bare, unpassivated (110) NiAl, surface Ni atom (bonded to 6 Al and 3 Ni, and to C of the adsorbate; 0.1 Å below the adsorbate-free surface's top heavy atom; one of 2 alike) beside reacted CF (split into C (on Al and Ni) and F (on Al)), adsorbed at a surface density of 1.08 × 10¹⁴ per cm²
functional: r2SCAN ΔSCF on r2SCAN+rVV10 geometries
remark: its lab check passed, but had no case like this; other products may be lower
binding energy E$_b$ of the nickel 2p3/2 level with respect to the Fermi energy after calibration to one experimental line: 853.07 eV
ΔBE(Ni 2p3/2) vs. the substrate peak: 0.20 eV
Ni 2p3/2 core-level shift excluding final-state screening, relative to the same line of the substrate: 0.32 eV
final-state (screening) contribution to the Ni 2p3/2 binding energy shift from the substrate line: -0.12 eV

clean (010)-oriented NiSi surface (Pnma convention, b shorter than a and c), surface Ni atom (bonded to 4 Si, and to Cl of the adsorbate; 0.2 Å above the adsorbate-free surface's top heavy atom) beside reacted TaCl5 (split into Cl3Ta (on Ni and Si) and 2 × Cl (on Si)), adsorbed at a surface density of 0.89 × 10¹⁴ per cm²
functional: RPBE ΔSCF on r2SCAN+rVV10 geometries
remark: its lab check passed, but had no case like this; the thin slab distorts; the surface is metastable, as it has a lower form; its calibration, in a metal, may not carry over; other products may be lower
binding energy E$_b$ of the nickel 2p3/2 level with respect to the Fermi energy after calibration to one experimental line: 852.85 eV